Computed values

DFT (r2SCAN) gives Ag5Ca2 (space group Ibam) an average QTAIM atomic volume of Ca of 14.6 Å^3 and an average QTAIM atomic volume of Ag of 24.6 Å^3.
DFT (r2SCAN) predicts that Ce4N2S3 (space group C2/m) has an average QTAIM atomic volume of Ce of 20.9 Å^3, an average QTAIM atomic volume of N of 17.8 Å^3 and an average QTAIM atomic volume of S of 31.7 Å^3.
DFT (r2SCAN) predicts that SnPt2Tb (space group P6_3/mmc) has an average QTAIM atomic volume of Tb of 15.8 Å^3, an average QTAIM atomic volume of Pt of 23.0 Å^3 and an average QTAIM atomic volume of Sn of 19.1 Å^3.
r2SCAN+rVV10 gives BiZnBa2Sb (space group Cmc2_1) an average QTAIM atomic volume of Ba of 30.8 Å^3, an average QTAIM atomic volume of Zn of 21.3 Å^3, an average QTAIM atomic volume of Bi of 54.3 Å^3 and an average QTAIM atomic volume of Sb of 46.7 Å^3.
DFT (r2SCAN) gives Zr2K5F13 (space group C2/m) an average QTAIM atomic volume of K of 19.1 Å^3, an average QTAIM atomic volume of Zr of 9.8 Å^3 and an average QTAIM atomic volume of F of 16.1 Å^3.
DFT (r2SCAN) gives Sr2Pd4GeP3 (space group P-4m2) an average QTAIM atomic volume of Sr of 17.3 Å^3, an average QTAIM atomic volume of Pd of 18.9 Å^3, an average QTAIM atomic volume of Ge of 17.2 Å^3 and an average QTAIM atomic volume of P of 19.0 Å^3.
r2SCAN+U gives MnCuBi2O6 (space group C2/m) an average QTAIM atomic volume of Bi of 17.0 Å^3, an average QTAIM atomic volume of Cu of 10.1 Å^3, an average QTAIM atomic volume of Mn of 6.7 Å^3 and an average QTAIM atomic volume of O of 11.8 Å^3.
DFT (r2SCAN) predicts that Ni2CoScC (space group P4/mmm) has an average QTAIM atomic volume of Sc of 10.0 Å^3, an average QTAIM atomic volume of Co of 12.6 Å^3, an average QTAIM atomic volume of Ni of 12.7 Å^3 and an average QTAIM atomic volume of C of 8.7 Å^3.
DFT (r2SCAN) predicts that Pt2Rh3La8 (space group C2/m) has an average QTAIM atomic volume of La of 29.3 Å^3, an average QTAIM atomic volume of Rh of 31.6 Å^3 and an average QTAIM atomic volume of Pt of 42.6 Å^3.
DFT (r2SCAN) gives PtRhNiGe (space group Fmmm) an average QTAIM atomic volume of Ni of 10.3 Å^3, an average QTAIM atomic volume of Rh of 14.6 Å^3, an average QTAIM atomic volume of Pt of 17.2 Å^3 and an average QTAIM atomic volume of Ge of 11.6 Å^3.
DFT (r2SCAN) gives IrRhHf2 (space group Pmmn) an average QTAIM atomic volume of Hf of 12.9 Å^3, an average QTAIM atomic volume of Rh of 19.9 Å^3 and an average QTAIM atomic volume of Ir of 23.7 Å^3.
DFT (r2SCAN) gives GaPd2Sc2 (space group Immm) an average QTAIM atomic volume of Sc of 11.7 Å^3, an average QTAIM atomic volume of Pd of 23.7 Å^3 and an average QTAIM atomic volume of Ga of 19.7 Å^3.